Calculated properties

r2SCAN+rVV10 predicts that NaSrBiO₃ (space group P2₁/c) has a theoretical density of 6.27 g/cm³, a formation energy with respect to competing phases of -29 meV/atom and an atomisation energy per atom of 4.44 eV/atom.

r2SCAN gives NiHf₁₁O₂₄ (space group P1̄) (no spin) a theoretical density of 9.76 g/cm³ and an atomisation energy per atom of 7.48 eV/atom.

r2SCAN+rVV10 gives AlSeF₇ (space group P1̄) a theoretical density of 3.20 g/cm³, a formation energy with respect to competing phases of 25 meV/atom and an atomisation energy per atom of 4.12 eV/atom.

r2SCAN predicts that Ca₅Ir₂ICl (space group R3m) has a theoretical density of 4.77 g/cm³, a formation energy with respect to competing phases of 229 meV/atom, an atomisation energy per atom of 3.81 eV/atom and a density of states at the Fermi level of 0.23 per eV per atom.